r²SCAN+DMFT at 600 K with a fixed double counting, paramagnetic gives Al4Fe4Ba4Li8As11P in Cmm2, #35 (double counting: fixed, bands: r2scan, kelvin: 600) a band gap of the paramagnetic state from DMFT of 0.0 eV, a largest long-time local moment (z component, paramagnetic DMFT) of 1.01 μB and a largest instantaneous local magnetic moment along one axis from DMFT of 2.11 μB.
r²SCAN predicts that Hf3Si in I-4, #82 has a net spin moment of 0.00 μ_B/atom.